At the HSE06 level, S16 Se9 W8 in P-3, No. 147 shows a computed direct band gap of 1.69 eV. At the HSE06 level, Se2 Te1 Zr1 in P21/m, No. 11 shows a computed direct band gap of 0.18 eV and a computed fundamental gap including spin–orbit effects of 0.06 eV.